formula & case & functional & V/N [Å³ per atom] \\
\hline
TlSe-type In$_{0.5}$Ga$_{0.5}$Te & external pressure of 2 GPa & HISS+SOC & 28.6 \\